Formula	Space group	Case	Method	Computed E_gap [eV]
TiSnS4	No. 164	on the lattice of HfSnS4	HSE	1.25
InPb2BiO6	Fm-3m	-	HSEsol	0.88